formula; space group; system; theory; remark; E_surf [J/m2]
IrSc2O6; #150; (11-20)-oriented surface; r²SCAN; may be polar; 1.35
Fe9Si; #123; (201)-oriented surface; r²SCAN; -; 2.37
NaCl-type yttrium arsenide; -; (100)-oriented surface; GGA-PBEsol; -; 0.78
niobium oxyphosphate; #84; (103)-oriented surface; r²SCAN; -; 0.70
lithium hexafluoroaluminate; #12; (010)-oriented surface; r²SCAN; perhaps lowered by a distortion; 0.33
GeSeS2; R-3; (10-11) surface; r²SCAN; -; 0.18
silver sulfide; #63; (130)-oriented surface; r²SCAN; -; 0.38
GaFe3Ti3Si2; #189; (10-11)-oriented surface; r²SCAN; -; 2.35
CrTh2N4; I4/mmm; (110) surface; r²SCAN; -; 1.42
Mg10Bi2Te7; #4; (10-1)-oriented surface; r2SCAN+rVV10; -; 0.40
(NH4)5KTa6Cl20; Cm; (20-1) surface; r²SCAN; -; 0.11
FeMnAs; #36; (023)-oriented surface; r²SCAN; -; 1.03
magnesium telluride; #136; (111)-oriented surface; r2SCAN+rVV10; -; 0.43
As2TeSeS; #9; (001)-oriented surface; r2SCAN+rVV10; -; 0.20
BeNiMn6Nb4; #164; (10-13)-oriented surface, nonmagnetic calculation; GGA-PBEsol; -; 3.33